Computed values

* dehydrated amorphous SiO2 with strained, exposed Si sites and 1.4 free OH/nm², C atom (bonded to 3 H and C; 2.8 Å above the adsorbate-free surface's top heavy atom) of intact adsorbed SiMe3(NEt2), surface coverage 0.69 nm⁻²: r2SCAN on r2SCAN+rVV10 geometries (remark: one small patch, and a learned potential made the glass; the surface is metastable, as it has a lower form) Q_Bader of C (ground state) -0.03 e, C Bader charge (core-hole state, incl. hole charge) -1.11 e, change in adsorbate Bader electron population from the ground state to the core-hole state (overestimates electron transfer) 0.09
* amorphous Al2O3 bearing 7.2 OH groups per square nanometer, C atom (bonded to 3 H and C; one of 3 alike) of intact adsorbed GaEt3, surface coverage 0.90 nm⁻²: r2SCAN on r2SCAN+rVV10 geometries (remark: one small patch, and a learned potential made the glass; the surface is metastable, as it has a lower form) Q_Bader of C (ground state) -0.02 e, C Bader charge (core-hole state, incl. hole charge) -1.09 e, change in adsorbate Bader electron population from the ground state to the core-hole state (overestimates electron transfer) 0.09, spread of the C 1s initial-state shifts across like atoms (highest minus lowest) 0.14 eV
* NiSi(010) (clean surface, Pnma indexing, b = shortest axis), C atom (bonded to H and 2 C; one of 2 alike) of intact adsorbed MgCp2, surface coverage 0.89 nm⁻²: r2SCAN on r2SCAN+rVV10 geometries (remark: the thin slab distorts; the surface is metastable, as it has a lower form; partly dissociated, with a bond stretched by over 18%; at best metastable, as a reacted form is lower) Q_Bader of C (ground state) -0.16 e, C Bader charge (core-hole state, incl. hole charge) -1.29 e, change in adsorbate Bader electron population from the ground state to the core-hole state (overestimates electron transfer) 0.71, spread of the C 1s initial-state shifts across like atoms (highest minus lowest) 0.11 eV
* clean TiN(100), C atom (in C8H10O2Ru; bonded to 2 H, C and Ru; one of 2 alike) of the adsorbed product of the step Ru(dmbd)(CO)3 → Ru(dmbd)(CO)2* + CO* (dmbd = 2,3-dimethylbutadiene), surface coverage 0.86 nm⁻²: r2SCAN on r2SCAN+rVV10 geometries (remark: the product may have lower forms) Q_Bader of C (ground state) -0.19 e, spread of the C 1s initial-state shifts across like atoms (highest minus lowest) 0.27 eV
* bare Ir(111) surface, C atom (bonded to 2 H and 2 C; C-C 1.51 to 1.52 Å) of intact adsorbed BuSH, surface coverage 0.98 nm⁻²: r2SCAN on r2SCAN+rVV10 geometries Q_Bader of C (ground state) 0.05 e, C Bader charge (core-hole state, incl. hole charge) -1.07 e, change in adsorbate Bader electron population from the ground state to the core-hole state (overestimates electron transfer) 0.43
* amorphous InGaZnO4 bearing 6.9 OH groups per square nanometer, C atom (bonded to H, 2 C and Hf; one of 5 alike) of intact adsorbed HfCp(NMe2)3, surface coverage 0.86 nm⁻²: r2SCAN on r2SCAN+rVV10 geometries (remark: one small patch, and a learned potential made the glass; the surface is metastable, as it has a lower form) Q_Bader of C (ground state) -0.25 e, C Bader charge (core-hole state, incl. hole charge) -1.28 e, change in adsorbate Bader electron population from the ground state to the core-hole state (overestimates electron transfer) 0.10, spread of the C 1s initial-state shifts across like atoms (highest minus lowest) 0.20 eV
* bare Si(100) in the p(2×2) buckled-dimer reconstruction, C atom (bonded to H and 2 C; one of 2 alike) of intact adsorbed benzene, surface coverage 0.85 nm⁻²: r2SCAN on r2SCAN+rVV10 geometries Q_Bader of C (ground state) -0.07 e, C Bader charge (core-hole state, incl. hole charge) -1.20 e, change in adsorbate Bader electron population from the ground state to the core-hole state (overestimates electron transfer) 0.40
* bare Rh(111), C atom (bonded to 3 H and N; one of 9 alike) of intact adsorbed Ta(NMe2)5, coverage 1.01 per nm²: r2SCAN on r2SCAN+rVV10 geometries (remark: at best metastable, as a reacted form is lower) Q_Bader of C (ground state) 0.35 e, spread of the C 1s initial-state shifts across like atoms (highest minus lowest) 0.29 eV